1. InGaZnO₄ with an amorphous structure, O atom (neighbours Ga at 2.04 Å (which has 5 O), In at 2.12 Å (6 O), In at 2.13 Å (5 O), In at 2.49 Å (5 O); 2.61 Å from the defect) at an O vacancy (charge +1; the missing O was bonded to 3 In and 1 Zn; nearest metals In at 2.1 Å, In at 2.3 Å, In at 2.4 Å, Zn at 2.4 Å and Zn at 3.0 Å): HSE06 on r²SCAN geometries (remark: not checked against measurements; a learned potential made the glass; it may ionize in a larger cell; this form is never the stable one in HSE06) ¹⁷O Fermi contact term -100 MHz, smallest-magnitude principal value of the ¹⁷O hyperfine tensor -92.0 MHz, oxygen-17 principal hyperfine parameter A of intermediate magnitude -93.0 MHz, ¹⁷O HFC tensor principal value of greatest magnitude -114 MHz
2. amorphous In-Ga-Zn oxide (In:Ga:Zn = 1:3:6), O atom (neighbours Zn at 1.86 Å (which has 3 O), Zn at 1.88 Å (3 O), Zn at 1.97 Å (4 O); 2.98 Å from the defect) at an O vacancy (charge +1; the missing O was bonded to 4 Zn; nearest metals Zn at 1.9 Å, Zn at 2.0 Å, Zn at 2.3 Å, Zn at 2.5 Å and Zn at 2.6 Å): DFT-r2SCAN (remark: not checked against measurements; a learned potential made the glass; it may ionize in a larger cell; this form is never the stable one in HSE06) ¹⁷O Fermi contact term -59.5 MHz, smallest-magnitude principal value of the ¹⁷O hyperfine tensor -53.3 MHz, oxygen-17 principal hyperfine parameter A of intermediate magnitude -53.8 MHz, ¹⁷O HFC tensor principal value of greatest magnitude -71.3 MHz
3. amorphous In-Ga-Zn-O (In:Ga:Zn = 2:3:1), O atom (neighbours Ga at 1.90 Å (which has 5 O), Ga at 1.94 Å (5 O), Ga at 1.98 Å (5 O), Zn at 2.15 Å (5 O); 2.46 Å from the defect) at interstitial H (charge 0; as H on metal; nearest metals Zn at 1.8 Å, Ga at 2.6 Å, Ga at 2.7 Å, Ga at 2.9 Å and Zn at 3.1 Å): DFT-r2SCAN (remark: a learned potential made the glass; this form is never the stable one in HSE06) ¹⁷O Fermi contact term -37.7 MHz, smallest-magnitude principal value of the ¹⁷O hyperfine tensor -23.3 MHz, oxygen-17 principal hyperfine parameter A of intermediate magnitude -23.4 MHz, ¹⁷O HFC tensor principal value of greatest magnitude -66.5 MHz
4. amorphous Ga-Zn oxide (Ga:Zn = 1:5), O atom (neighbours Zn at 1.95 Å (which has 3 O), Zn at 1.96 Å (4 O), Zn at 2.10 Å (4 O), Zn at 2.17 Å (5 O); 2.36 Å from the defect) at an O vacancy (charge +1; the missing O was bonded to 1 Ga and 2 Zn; nearest metals Zn at 1.5 Å, Zn at 1.8 Å, Ga at 2.9 Å, Zn at 3.0 Å and Zn at 3.5 Å): LAK on r²SCAN geometries (remark: not checked against measurements; a learned potential made the glass; it may ionize in a larger cell; this form is never the stable one in HSE06) ¹⁷O Fermi contact term -67.2 MHz, smallest-magnitude principal value of the ¹⁷O hyperfine tensor -56.4 MHz, oxygen-17 principal hyperfine parameter A of intermediate magnitude -56.8 MHz, ¹⁷O HFC tensor principal value of greatest magnitude -88.3 MHz
5. amorphous ternary oxide containing gallium and zinc in a mole ratio of 1 to 1, O atom (neighbours Ga at 1.83 Å (which has 3 O), Ga at 2.01 Å (5 O), Ga at 2.01 Å (5 O); 2.84 Å from the defect) at an O vacancy (charge +1; the missing O was bonded to 1 Ga and 2 Zn; nearest metals Ga at 1.6 Å, Zn at 1.8 Å, Zn at 2.3 Å, Ga at 3.1 Å and Ga at 3.5 Å): HSE06 on r²SCAN geometries (remark: not checked against measurements; a learned potential made the glass; this form is never the stable one in HSE06) ¹⁷O Fermi contact term -23.0 MHz, smallest-magnitude principal value of the ¹⁷O hyperfine tensor -13.3 MHz, oxygen-17 principal hyperfine parameter A of intermediate magnitude -13.6 MHz, ¹⁷O HFC tensor principal value of greatest magnitude -42.1 MHz
6. amorphous In-Ga oxide (In:Ga = 1:1), O atom (neighbours Ga at 1.79 Å (which has 3 O), In at 2.08 Å (6 O), In at 2.15 Å (5 O); 2.95 Å from the defect) at an O vacancy (charge +1; the missing O was bonded to 1 In and 2 Ga; nearest metals In at 1.5 Å, Ga at 1.8 Å, Ga at 3.5 Å, Ga at 3.5 Å and In at 3.5 Å): HSE06 on r²SCAN geometries (remark: not checked against measurements; a learned potential made the glass; this form is never the stable one in HSE06) ¹⁷O Fermi contact term -19.3 MHz, smallest-magnitude principal value of the ¹⁷O hyperfine tensor -7.8 MHz, oxygen-17 principal hyperfine parameter A of intermediate magnitude -8.2 MHz, ¹⁷O HFC tensor principal value of greatest magnitude -41.9 MHz
7. amorphous In-Ga-Zn-O (In:Ga:Zn = 2:1:1), O atom (neighbours In at 2.17 Å (which has 5 O), In at 2.21 Å (5 O), In at 2.21 Å (5 O), In at 2.25 Å (6 O); 2.99 Å from the defect) at an O vacancy (charge +1; the missing O was bonded to 1 In, 1 Ga and 1 Zn; nearest metals Zn at 1.7 Å, Ga at 2.0 Å, In at 2.2 Å, Ga at 2.8 Å and Zn at 3.5 Å): DFT-r2SCAN (remark: not checked against measurements; a learned potential made the glass; it may ionize in a larger cell; this form is never the stable one in HSE06) ¹⁷O Fermi contact term -30.8 MHz, smallest-magnitude principal value of the ¹⁷O hyperfine tensor -22.9 MHz, oxygen-17 principal hyperfine parameter A of intermediate magnitude -23.1 MHz, ¹⁷O HFC tensor principal value of greatest magnitude -46.5 MHz
8. amorphous In-Ga-Zn oxide (In:Ga:Zn = 3:2:1), O atom (neighbours Ga at 1.87 Å (which has 3 O), Zn at 1.91 Å (4 O), Zn at 1.98 Å (4 O), In at 2.44 Å (6 O); 3.86 Å from the defect) at an O vacancy (charge +1; the missing O was bonded to 1 In and 2 Ga; nearest metals In at 2.1 Å, Ga at 2.2 Å, Ga at 2.4 Å, Ga at 3.2 Å and In at 3.8 Å): DFT-r2SCAN (remark: not checked against measurements; a learned potential made the glass; this form is never the stable one in HSE06) ¹⁷O Fermi contact term -38.7 MHz, smallest-magnitude principal value of the ¹⁷O hyperfine tensor -29.5 MHz, oxygen-17 principal hyperfine parameter A of intermediate magnitude -29.9 MHz, ¹⁷O HFC tensor principal value of greatest magnitude -56.8 MHz
9. amorphous In-Ga-Zn-O (In:Ga:Zn = 1:1:4), O atom (neighbours Zn at 1.98 Å (which has 4 O), Zn at 2.00 Å (4 O), Zn at 2.01 Å (3 O), Zn at 2.09 Å (4 O); 2.47 Å from the defect) at an O vacancy (charge +1; the missing O was bonded to 3 Zn; nearest metals Zn at 1.9 Å, Zn at 1.9 Å, Zn at 2.5 Å, Zn at 3.0 Å and Zn at 3.0 Å): DFT-r2SCAN (remark: not checked against measurements; a learned potential made the glass; it may ionize in a larger cell; this form is never the stable one in HSE06) ¹⁷O Fermi contact term -78.0 MHz, smallest-magnitude principal value of the ¹⁷O hyperfine tensor -72.9 MHz, oxygen-17 principal hyperfine parameter A of intermediate magnitude -73.2 MHz, ¹⁷O HFC tensor principal value of greatest magnitude -87.8 MHz
10. amorphous ternary oxide containing gallium and zinc in a mole ratio of 5 to 1, O atom (neighbours Ga at 1.81 Å (which has 4 O), Ga at 1.84 Å (4 O), Ga at 2.12 Å (5 O); H at 2.09 Å; 2.09 Å from the defect) at interstitial H (charge 0; as H on metal; nearest metals Ga at 2.0 Å, Ga at 2.1 Å, Ga at 2.3 Å, Ga at 2.5 Å and Ga at 3.0 Å): DFT-r2SCAN (remark: a learned potential made the glass; this form is never the stable one in HSE06) ¹⁷O Fermi contact term -50.0 MHz, smallest-magnitude principal value of the ¹⁷O hyperfine tensor -23.0 MHz, oxygen-17 principal hyperfine parameter A of intermediate magnitude -24.0 MHz, ¹⁷O HFC tensor principal value of greatest magnitude -101 MHz
11. amorphous ternary oxide containing indium and gallium in a mole ratio of 2 to 1, O atom (neighbours Ga at 1.85 Å (which has 4 O), Ga at 1.86 Å (3 O), In at 2.14 Å (5 O); 3.01 Å from the defect) at an O vacancy (charge +1; the missing O was bonded to 1 In and 2 Ga; nearest metals Ga at 2.1 Å, Ga at 2.5 Å, In at 2.6 Å, In at 3.3 Å and Ga at 3.3 Å): LAK on r²SCAN geometries (remark: not checked against measurements; a learned potential made the glass; it may ionize in a larger cell; this form is never the stable one in HSE06) ¹⁷O Fermi contact term -74.1 MHz, smallest-magnitude principal value of the ¹⁷O hyperfine tensor -67.7 MHz, oxygen-17 principal hyperfine parameter A of intermediate magnitude -67.9 MHz, ¹⁷O HFC tensor principal value of greatest magnitude -86.8 MHz
12. amorphous In-Ga-Zn-O (In:Ga:Zn = 4:1:1), O atom (neighbours In at 2.10 Å (which has 4 O), In at 2.12 Å (4 O), In at 2.27 Å (6 O), In at 2.36 Å (6 O); 2.73 Å from the defect) at an O vacancy (charge +1; the missing O was bonded to 4 In; nearest metals In at 1.8 Å, In at 2.1 Å, In at 2.2 Å, In at 2.6 Å and In at 3.6 Å): LAK on r²SCAN geometries (remark: not checked against measurements; a learned potential made the glass; this form is never the stable one in HSE06) ¹⁷O Fermi contact term -60.0 MHz, smallest-magnitude principal value of the ¹⁷O hyperfine tensor -48.1 MHz, oxygen-17 principal hyperfine parameter A of intermediate magnitude -48.5 MHz, ¹⁷O HFC tensor principal value of greatest magnitude -83.5 MHz
13. amorphous In-Ga-Zn oxide (In:Ga:Zn = 1:3:2), O atom (neighbours Ga at 1.87 Å (which has 4 O), Zn at 1.99 Å (5 O), In at 2.13 Å (4 O); 5.29 Å from the defect) at an O vacancy (charge +1; the missing O was bonded to 2 Ga and 1 Zn; nearest metals Zn at 2.0 Å, Ga at 2.3 Å, Ga at 2.4 Å, Ga at 3.0 Å and In at 3.4 Å): HSE06 on r²SCAN geometries (remark: not checked against measurements; a learned potential made the glass; this form is never the stable one in HSE06) ¹⁷O Fermi contact term -102 MHz, smallest-magnitude principal value of the ¹⁷O hyperfine tensor -83.0 MHz, oxygen-17 principal hyperfine parameter A of intermediate magnitude -83.0 MHz, ¹⁷O HFC tensor principal value of greatest magnitude -140 MHz
14. amorphous In-Ga-Zn oxide (In:Ga:Zn = 3:1:1), O atom (neighbours Ga at 1.92 Å (which has 3 O), Zn at 1.95 Å (4 O), In at 2.06 Å (4 O), In at 2.31 Å (5 O); 2.47 Å from the defect) at an O vacancy (charge +1; the missing O was bonded to 2 In, 1 Ga and 1 Zn; nearest metals Ga at 1.6 Å, In at 2.2 Å, In at 2.3 Å, Zn at 2.6 Å and Ga at 3.2 Å): HSE06 on r²SCAN geometries (remark: not checked against measurements; a learned potential made the glass; the structure isn't a minimum in HSE06; it may ionize in a larger cell; this form is never the stable one in HSE06) ¹⁷O Fermi contact term -85.0 MHz, smallest-magnitude principal value of the ¹⁷O hyperfine tensor -72.0 MHz, oxygen-17 principal hyperfine parameter A of intermediate magnitude -72.0 MHz, ¹⁷O HFC tensor principal value of greatest magnitude -110 MHz
15. Ga₂O₃ with an amorphous structure, O atom (neighbours Ga at 1.83 Å (which has 4 O), Ga at 1.85 Å (4 O), Ga at 1.99 Å (4 O); 2.99 Å from the defect) at an O vacancy holding one H (charge 0; as H on metal; the missing O was bonded to 3 Ga; nearest metals Ga at 1.9 Å, Ga at 2.0 Å, Ga at 2.4 Å, Ga at 3.4 Å and Ga at 3.6 Å): HSE06 on r²SCAN geometries (remark: not checked against measurements; a learned potential made the glass; it may ionize in a larger cell; this form is never the stable one in HSE06) ¹⁷O Fermi contact term -204 MHz, smallest-magnitude principal value of the ¹⁷O hyperfine tensor -198 MHz, oxygen-17 principal hyperfine parameter A of intermediate magnitude -199 MHz, ¹⁷O HFC tensor principal value of greatest magnitude -216 MHz
16. amorphous In-Ga-Zn-O (In:Ga:Zn = 2:1:2), O atom (neighbours Ga at 1.85 Å (which has 4 O), Zn at 1.94 Å (4 O), In at 2.31 Å (7 O), In at 2.48 Å (6 O); 2.56 Å from the defect) at interstitial H (charge 0; as H on metal; nearest metals Zn at 1.7 Å, Zn at 2.8 Å, Ga at 2.9 Å, In at 3.2 Å and In at 3.3 Å): DFT-r2SCAN (remark: a learned potential made the glass; the structure isn't a minimum in HSE06; this form is never the stable one in HSE06) ¹⁷O Fermi contact term -33.7 MHz, smallest-magnitude principal value of the ¹⁷O hyperfine tensor -15.8 MHz, oxygen-17 principal hyperfine parameter A of intermediate magnitude -16.0 MHz, ¹⁷O HFC tensor principal value of greatest magnitude -69.3 MHz
17. amorphous In-Ga-Zn-O (In:Ga:Zn = 1:1:2), O atom (neighbours Ga at 1.84 Å (which has 4 O), Zn at 1.86 Å (3 O), Zn at 1.95 Å (4 O); 3.68 Å from the defect) at an O vacancy holding one H (charge 0; as H on metal; the missing O was bonded to 1 In, 1 Ga and 2 Zn; nearest metals Ga at 1.8 Å, Zn at 2.3 Å, In at 2.5 Å, Zn at 2.5 Å and Ga at 3.4 Å): LAK on r²SCAN geometries (remark: not checked against measurements; a learned potential made the glass; this form is never the stable one in HSE06) ¹⁷O Fermi contact term -42.9 MHz, smallest-magnitude principal value of the ¹⁷O hyperfine tensor -28.9 MHz, oxygen-17 principal hyperfine parameter A of intermediate magnitude -29.3 MHz, ¹⁷O HFC tensor principal value of greatest magnitude -70.4 MHz
18. amorphous ternary oxide containing gallium and zinc in a mole ratio of 1 to 2, O atom (neighbours Ga at 1.81 Å (which has 4 O), Zn at 1.86 Å (2 O), Zn at 1.96 Å (4 O); 5.73 Å from the defect) at an O vacancy holding one H (charge 0; as H on metal; the missing O was bonded to 1 Ga and 2 Zn; nearest metals Ga at 1.8 Å, Zn at 1.9 Å, Zn at 2.1 Å, Zn at 3.0 Å and Ga at 3.4 Å): HSE06 on r²SCAN geometries (remark: not checked against measurements; a learned potential made the glass; this form is never the stable one in HSE06) ¹⁷O Fermi contact term -40.6 MHz, smallest-magnitude principal value of the ¹⁷O hyperfine tensor -31.1 MHz, oxygen-17 principal hyperfine parameter A of intermediate magnitude -31.5 MHz, ¹⁷O HFC tensor principal value of greatest magnitude -59.1 MHz
19. amorphous In-Ga-Zn-O (In:Ga:Zn = 3:1:2), O atom (neighbours Ga at 1.84 Å (which has 4 O), In at 2.08 Å (5 O), In at 2.23 Å (6 O); 3.3 Å from the defect) at an O vacancy holding one H (charge 0; as H on metal; the missing O was bonded to 2 In, 1 Ga and 1 Zn; nearest metals Zn at 1.9 Å, Ga at 2.0 Å, In at 2.1 Å, In at 2.2 Å and Ga at 3.7 Å): LAK on r²SCAN geometries (remark: not checked against measurements; a learned potential made the glass; it may ionize in a larger cell; this form is never the stable one in HSE06) ¹⁷O Fermi contact term -56.4 MHz, smallest-magnitude principal value of the ¹⁷O hyperfine tensor -49.6 MHz, oxygen-17 principal hyperfine parameter A of intermediate magnitude -49.8 MHz, ¹⁷O HFC tensor principal value of greatest magnitude -69.6 MHz
20. amorphous In-Ga-Zn oxide (In:Ga:Zn = 10:1:1), O atom (neighbours Ga at 1.86 Å (which has 3 O), Zn at 2.08 Å (4 O), In at 2.20 Å (5 O), In at 2.39 Å (6 O); 2.21 Å from the defect) at an O vacancy (charge +1; the missing O was bonded to 2 Ga and 1 Zn; nearest metals Ga at 1.8 Å, Ga at 1.9 Å, Zn at 2.1 Å, Ga at 3.2 Å and In at 3.5 Å): LAK on r²SCAN geometries (remark: not checked against measurements; a learned potential made the glass; it may ionize in a larger cell; this form is never the stable one in HSE06) ¹⁷O Fermi contact term -65.9 MHz, smallest-magnitude principal value of the ¹⁷O hyperfine tensor -57.4 MHz, oxygen-17 principal hyperfine parameter A of intermediate magnitude -57.7 MHz, ¹⁷O HFC tensor principal value of greatest magnitude -82.4 MHz
21. amorphous In-Ga-Zn oxide (In:Ga:Zn = 1:4:1), O atom (neighbours Ga at 1.85 Å (which has 4 O), Zn at 1.93 Å (3 O), Ga at 2.01 Å (4 O); 2.54 Å from the defect) at an O vacancy holding one H (charge 0; as H on metal; the missing O was bonded to 2 Ga and 1 Zn; nearest metals Ga at 1.8 Å, Ga at 2.0 Å, Zn at 2.1 Å, Ga at 2.9 Å and Ga at 3.6 Å): DFT-r2SCAN (remark: not checked against measurements; a learned potential made the glass; it may ionize in a larger cell; this form is never the stable one in HSE06) ¹⁷O Fermi contact term -109 MHz, smallest-magnitude principal value of the ¹⁷O hyperfine tensor -103 MHz, oxygen-17 principal hyperfine parameter A of intermediate magnitude -103 MHz, ¹⁷O HFC tensor principal value of greatest magnitude -121 MHz
22. amorphous In-Ga-Zn-O (In:Ga:Zn = 1:2:1), O atom (neighbours Ga at 1.86 Å (which has 4 O), Zn at 1.89 Å (5 O), Ga at 1.92 Å (3 O), Zn at 2.41 Å (5 O); 2.72 Å from the defect) at an O vacancy (charge +1; the missing O was bonded to 2 Ga and 1 Zn; nearest metals Ga at 1.6 Å, Zn at 2.6 Å, Ga at 2.7 Å, Ga at 2.9 Å and Ga at 3.1 Å): DFT-r2SCAN (remark: not checked against measurements; a learned potential made the glass; this form is never the stable one in HSE06) ¹⁷O Fermi contact term -74.9 MHz, smallest-magnitude principal value of the ¹⁷O hyperfine tensor -63.9 MHz, oxygen-17 principal hyperfine parameter A of intermediate magnitude -64.1 MHz, ¹⁷O HFC tensor principal value of greatest magnitude -96.6 MHz
23. amorphous ternary oxide containing indium and gallium in a mole ratio of 1 to 5, O atom (neighbours Ga at 1.93 Å (which has 4 O), Ga at 2.17 Å (6 O), In at 2.19 Å (6 O), In at 2.36 Å (6 O); 2.62 Å from the defect) at an O vacancy holding two H (charge +1; as H2; the missing O was bonded to 3 Ga; nearest metals Ga at 2.2 Å, Ga at 2.2 Å, Ga at 2.5 Å, In at 3.5 Å and Ga at 3.7 Å): DFT-r2SCAN (remark: not checked against measurements; a learned potential made the glass; it may ionize in a larger cell; this form is never the stable one in HSE06) ¹⁷O Fermi contact term -45.7 MHz, smallest-magnitude principal value of the ¹⁷O hyperfine tensor -37.4 MHz, oxygen-17 principal hyperfine parameter A of intermediate magnitude -37.5 MHz, ¹⁷O HFC tensor principal value of greatest magnitude -62.0 MHz
24. amorphous ternary oxide containing indium and zinc in a mole ratio of 2 to 1, O atom (neighbours In at 2.12 Å (which has 5 O), In at 2.13 Å (3 O), Zn at 2.19 Å (5 O), In at 2.23 Å (6 O); 2.92 Å from the defect) at an O vacancy holding one H (charge 0; as H on metal; the missing O was bonded to 3 In; nearest metals In at 1.7 Å, Zn at 2.4 Å, In at 2.5 Å, Zn at 2.5 Å and Zn at 3.2 Å): LAK on r²SCAN geometries (remark: not checked against measurements; a learned potential made the glass; the structure isn't a minimum in HSE06; it may ionize in a larger cell; this form is never the stable one in HSE06) ¹⁷O Fermi contact term -24.6 MHz, smallest-magnitude principal value of the ¹⁷O hyperfine tensor -17.0 MHz, oxygen-17 principal hyperfine parameter A of intermediate magnitude -17.5 MHz, ¹⁷O HFC tensor principal value of greatest magnitude -39.3 MHz